{"formula": "trigonal BaCGeO", "sg": "P3m1, #156", "case": "lattice parameters set to PbGeCO values", "xc": "PBE+D3(BJ)", "nearest-neighbor distance averaged over all atoms [Å]": 2.071, "mean bond length between the Ba site and its 3 nearest neighbours [Å]": 2.387}